Calculated properties

At the PET-MAD-S 1.6 (machine-learned potential) level, substitutional B on the C site (B_C) in tetragonal yttrium dicarbide (substitution level 1/16) shows a substitution energy of 0.65 eV.
According to GGA-PBEsol, substitutional Mn on the Ti site (Mn_Ti) (site 1 of 3) in Ti4Ni3 in R-3 (substitution level 1/16) has a substitution energy of -1.14 eV.
At the PET-OMat-S (machine-learned potential) level, substitutional Te on the Ga site (Te_Ga) (site 1 of 2) in hexagonal digallium trisulfide (substitution level 1/12) shows a substitution energy of 2.77 eV.
According to r²SCAN, substitutional Zr on the Nb site (Zr_Nb) (next to 12 Al) in Ti3Nb3Al10 in Cmmm (substitution level 1/6) has a substitution energy of -0.47 eV.
According to HSE, substitutional Zn on the Mg site (Zn_Mg) (12-fold site) in Mg8YAg4 in C2/m (substitution level 1/16) (remark: doubtful: it includes the strain energy of another functional's geometry) has a substitution energy of -0.08 eV.
According to HSE, Rh substituting for Ge in α-GeTe in R3m (1 in 16) (remark: doubtful: it includes the strain energy of another functional's geometry) has a substitution energy of 0.14 eV.
At the SevenNet-l3i5 (machine-learned potential) level, Hf substituting for Nb (next to 3 C and 3 N) in Nb2MoCN2 in P3m1 (1 in 8) shows a substitution energy of -1.08 eV.
According to HSE, Si substituting for Se in Cu2ZnSnSe4 in I-42m (1 in 16) (remark: doubtful: it includes the strain energy of another functional's geometry) has a substitution energy of 3.17 eV.
At the GGA-PBEsol level, substitutional Cl on the F site (Cl_F) in cubic perovskite cesium strontium trifluoride (substitution level 1/21) shows a substitution energy of 1.89 eV.
At the rev-vdW-DF2 level, substitutional Pb on the Mg site (Pb_Mg) in Mg2Au9Ag in P4/mmm (substitution level 1/4) (remark: doubtful: it includes the strain energy of another functional's geometry) shows a substitution energy of 2.26 eV.
At the GGA-PBEsol level, substitutional Ca on the Sr site (Ca_Sr) in SrMg11Pt in C2/m (substitution level 1/4) shows a substitution energy of 0.13 eV.
At the GGA-PBEsol level, substitutional Cd on the Si site (Cd_Si) in SiC2N4 in Pn-3m (substitution level 1/4) (remark: doubtful) shows a substitution energy of 6.34 eV.
At the r²SCAN level, substitutional Sc on the Pd site (Sc_Pd) (4-fold site) in dipalladium silicide in P31m (substitution level 1/18) shows a substitution energy of 0.70 eV.
At the PET-MAD-S 1.6 (machine-learned potential) level, substitutional N on the P site (N_P) in chalcopyrite-type zinc tin diphosphide (substitution level 1/16) shows a substitution energy of 1.21 eV.
According to AM05, Ge substituting for Al (next to 12 Al) in AuAl7 in Fm-3m (1 in 56) (remark: doubtful: it includes the strain energy of another functional's geometry) has a substitution energy of 0.25 eV.
According to r2SCAN+SOC, substitutional I on the Te site (I_Te) in MgPd5Te in P4/mmm (substitution level 1/4) (remark: doubtful: it includes the strain energy of another functional's geometry) has a substitution energy of 1.38 eV.
According to r²SCAN, substitutional Hf on the Sc site (Hf_Sc) in ScPdIn5 in P4/mmm (substitution level 1/4) has a substitution energy of 1.21 eV.
According to GAM, substitutional Si on the As site (Si_As) (site 3 of 5) in In3Al3PAs5 in Pm (substitution level 1/10) (remark: doubtful: it includes the strain energy of another functional's geometry) has a substitution energy of 1.42 eV.
According to AM05, substitutional Sn on the Pt site (Sn_Pt) in L12 PtCu3 (substitution level 1/8) (remark: doubtful: it includes the strain energy of another functional's geometry) has a substitution energy of 0.18 eV.
According to r2SCAN+rVV10, substitutional Mo on the Sc site (Mo_Sc) in 2H-ScCuO2 in P63/mmc (substitution level 1/8) has a substitution energy of 5.56 eV.
At the GGA-PBEsol level, substitutional O on the B site (O_B) in Pt3B in P6322 (substitution level 1/6) (remark: doubtful) shows a substitution energy of 2.50 eV.
According to r2SCAN+SOC, substitutional C on the B site (C_B) (9-fold site) in ZrNbB2 in C2 (substitution level 1/14) has a substitution energy of 0.93 eV.
According to GGA-PBEsol, substitutional Li on the Cu site (Li_Cu) in IrRhCuSi in F-43m (substitution level 1/8) has a substitution energy of -1.39 eV.
At the SCAN+rVV10 level, substitutional Cd on the Ti site (Cd_Ti) in tetragonal lead titanium oxide in P4mm (substitution level 1/8) (remark: doubtful: it includes the strain energy of another functional's geometry) shows a substitution energy of 9.54 eV.